compound & symmetry & theory & incompressibility [GPa] \\
\hline
Co2P2SeS & P21 & PET-OMat-S+D3(BJ) (machine-learned potential) & 161 \\
Ta$_{3}$AgAu$_{2}$ & C2/m & HSEsol & 212 \\
ZnAlAsO & Pca2$_{1}$ & PBEsol & 85 \\
ordered KCuS$_{0.5}$Se$_{0.5}$ & Amm2 & PBEsol & 19 \\
MgScIrPt & F$\bar{4}$3m & PET-MAD-S 1.6 (machine-learned potential) & 149 \\
Pb$_{2}$CdSnTe$_{4}$ & P2/m & BEEF-vdW & 37 \\
GaB$_{2}$P$_{3}$ & P3m1 & PET-MAD-S 1.6 (machine-learned potential) & 126 \\
HfSn$_{2}$GeO$_{8}$ & Cmm2 & r²SCAN & 222 \\
ZrIrPtAu & Pmmm & HSE06 & 233 \\
ordered SnS$_{1.75}$Te$_{0.25}$ & Pm & rVV10 & 33 \\
PtTiCuAl$_{3}$ & Pmm2 & PBEsol & 122 \\
Ba$_{2}$Au$_{2}$In & Immm & PET-MAD-S 1.6 (machine-learned potential) & 39 \\